Computed values

MgSiO3 in Pbca; r²SCAN; electron mass (along a) 0.41 m_e; electron mass (along c) 0.45 m_e; electron mass (along b) 0.48 m_e